Simulation summary

gaseous CoMe, name: methylcobalt
functional: r²SCAN-D4//ωB97X-D3(BJ)
remark: not checked against measurements
first vertical ionization energy: 7.68 eV
adiabatic IP: 7.65 eV
vertical electron affinity: 0.63 eV

gaseous PHBr, name: bromohydridophosphorus
functional: PBE0-D3(BJ)//ωB97X-D3(BJ)
remark: not checked against measurements
first vertical ionization energy: 9.14 eV
adiabatic IP: 9.04 eV
vertical electron affinity: 1.32 eV
adiabatic EA: 1.46 eV
anion VDE: 1.55 eV

gaseous AsH2(OtBu), name: (tert-butoxy)arsine
functional: r²SCAN-D4//ωB97X-D3(BJ)
remark: not checked against measurements
first vertical ionization energy: 9.28 eV

gaseous GaH3(py), name: trihydrido(pyridine)gallium
functional: CCSD(T)//ωB97X-D3(BJ)
remark: not checked against measurements
first vertical ionization energy: 9.57 eV
adiabatic IP: 8.51 eV
vertical electron affinity: 0.16 eV
adiabatic EA: 0.61 eV
anion VDE: 0.78 eV

gaseous AlMe2(StBu), name: (tert-butanethiolato)dimethylaluminium
functional: ωB97M-V//ωB97X-D3(BJ)
remark: not checked against measurements
first vertical ionization energy: 8.79 eV
adiabatic IP: 8.24 eV
adiabatic EA: 0.05 eV
anion VDE: 1.02 eV

gaseous IrI(CO), name: carbonyliodoiridium
functional: B2GP-PLYP-D3(BJ)//ωB97X-D3(BJ)
remark: not checked against measurements; a ground state's spin is unsure
first vertical ionization energy: 8.84 eV
adiabatic IP: 8.54 eV
adiabatic EA: 3.53 eV

gaseous Al(MeCp), name: (methylcyclopentadienyl)aluminium
functional: B2GP-PLYP-D3(BJ)//ωB97X-D3(BJ)
remark: not checked against measurements
first vertical ionization energy: 7.75 eV
adiabatic IP: 7.43 eV

gaseous SiH2=NH, name: silanimine
functional: ωB97M-V//ωB97X-D3(BJ)
first vertical ionization energy: 9.88 eV
adiabatic IP: 9.10 eV
adiabatic EA: 0.37 eV

gaseous RhCp(CO)(CNMe), name: carbonyl(cyclopentadienyl)(methyl isocyanide)rhodium
functional: ωB97M-V//ωB97X-D3(BJ)
remark: not checked against measurements
first vertical ionization energy: 6.73 eV
adiabatic IP: 6.43 eV
adiabatic EA: 0.06 eV
anion VDE: 1.16 eV

gaseous MoCl(OMe), name: chloro(methoxo)molybdenum
functional: ωB97M-V//ωB97X-D3(BJ)
remark: not checked against measurements
first vertical ionization energy: 7.91 eV
adiabatic IP: 7.45 eV
vertical electron affinity: 0.97 eV
adiabatic EA: 1.41 eV
anion VDE: 1.96 eV

gaseous GaCpCl2, name: dichloro(cyclopentadienyl)gallium
functional: r²SCAN-D4//ωB97X-D3(BJ)
remark: not checked against measurements
first vertical ionization energy: 9.07 eV
adiabatic ionization potential with rearrangement of the cation: 8.39 eV
adiabatic electron affinity (rearranged anion): 1.56 eV
anion vertical detachment energy (after anion rearrangement): 3.01 eV

gaseous AlMe(NH2)2, name: diamido(methyl)aluminium
functional: r²SCAN-D4//ωB97X-D3(BJ)
remark: this method's mean absolute error is over its lab check's limit
first vertical ionization energy: 8.66 eV

gaseous GeH3(vinyl), name: vinylgermane
functional: CCSD(T)//ωB97X-D3(BJ)
remark: not checked against measurements
first vertical ionization energy: 10.39 eV
adiabatic IP: 9.77 eV

gaseous Sn(hmds)2, name: bis(bis(trimethylsilyl)amido)tin
functional: B2GP-PLYP-D3(BJ)//ωB97X-D3(BJ)
remark: not checked against measurements
first vertical ionization energy: 7.71 eV
adiabatic IP: 7.28 eV
vertical electron affinity: 0.57 eV
adiabatic EA: 1.10 eV
anion VDE: 1.40 eV

gaseous HfF(OH)3, name: fluorotrihydroxohafnium
functional: r²SCAN-D4//ωB97X-D3(BJ)
remark: not checked against measurements
first vertical ionization energy: 10.64 eV
adiabatic IP: 10.56 eV

gaseous NbH4, name: niobium tetrahydride
functional: r²SCAN-D4//ωB97X-D3(BJ)
remark: not checked against measurements
first vertical ionization energy: 8.37 eV
adiabatic ionization potential with rearrangement of the cation: 7.77 eV
vertical electron affinity: 1.59 eV
adiabatic EA: 1.80 eV
anion VDE: 1.89 eV